Calculated properties

r2SCAN meta-GGA run on NiRh4Ir4, thin (110)-oriented layer, about 11 Å thick (on the ordered crystal's own axes), with Zn for the outermost Ir finished: calculated energy band gap = 0.00 eV
r2SCAN+D3(BJ)-ATM run on AlGa4P3As2 (Cm, No. 8), neutral Al-on-As antisite defect (Al_As) (next to 2 Al and 2 Ga), 30-atom cell (remark: doubtful: the moment doesn't fit the electron count, so bands are partly filled on this k-mesh) finished: net spin magnetisation per cell = 0.593 μ_B, highest spin magnetic moment among all atomic sites = 0.089 μ_B
r2SCAN meta-GGA run on La4As3Se (P2/c, No. 13), neutral missing As atom (V_As) (site 1 of 3), 32-atom cell finished: DOS within ~0.4 eV of EF = 0.376 states/eV per atom
r2SCAN+D3(BJ)-ATM run on RhTeBr (C2/m), sheet, 2 layers finished: electron effective mass m* = 0.34 m_0
HSE06 hybrid DFT run on K2FrF3 (P-3m1, No. 164), substitutional Ba on the Fr site (Ba_Fr), 1 in 9 (remark: doubtful: the k-mesh, or the interpolation on it, may be too coarse) finished: calculated width of the largest electronic gap close to EF = 6.654 eV, net spin magnetisation per cell = 1 μ_B
DFT-LDA run on wurtzite-stannite SnHgAg2Se4, substitutional Bi on the Ag site (Bi_Ag), 1 in 8 (remark: doubtful: it includes the strain energy of another functional's geometry) finished: substitution energy E_sub = 0.92 eV
HISS+SOC run on MoWS2Se2 (P2/m, No. 10), 2D sheet, 2 layers finished: ionization potential = 5.28 eV
DFT-LDA run on B2 AlY finished: DOS within ~0.4 eV of EF = 0.467 states/eV per atom
MACE-MPA-0 (machine-learned potential) run on Z phase (CrTaN) finished: volume = 11.2 A^3/atom
BEEF-vdW run on Ti2ZnGa (P4/mmm), neutral Ga-on-Ti antisite, 32-atom cell finished: DOS within ~0.4 eV of EF = 0.826 states/eV per atom
r2SCAN+D3(BJ)-ATM run on Ga10AgLa2 (C2/m, No. 12), substitutional Zn on the Ga site (Zn_Ga) (site 1 of 4), 1 in 40 (remark: doubtful: it includes the strain energy of another functional's geometry) finished: substitution energy E_sub = -0.06 eV
HSE06 hybrid DFT run on Ge7C (Imm2, No. 44) finished: calculated energy separation between the highest filled and lowest empty states = 0.026 eV
OFR2 run on Pb7S4Se3 (C2/m), neutral Se-on-Pb antisite (site 4 of 4), 42-atom cell, from the pure elements (remark: doubtful: it includes the strain energy of another functional's geometry) finished: formation energy E_f = 2.40 eV
HSE06 hybrid DFT run on rock salt ThN (Fm-3m, No. 225) finished: calculated energy band gap = 0.00 eV
r2SCAN meta-GGA run on Rh4P4Se3S (R3) (remark: doubtful) finished: electron effective mass m* = 0.55 m_0
HSE06 hybrid DFT run on NiPd2Sc (P4/mmm, No. 123), substitutional Cu on the Ni site (Cu_Ni), 12.5% Cu (remark: doubtful) finished: net spin magnetisation per cell = 2.015 μ_B